Formula  Space group  Case  Method  Energy relative to the unstrained cell [meV/atom]  Uniaxial stress, positive in tension [GPa]
InY$_{3}$N$_{4}$  R$\bar{3}$m  -2.4% strain along [0001], no Poisson relaxation  PBEsol  8.365  -7.841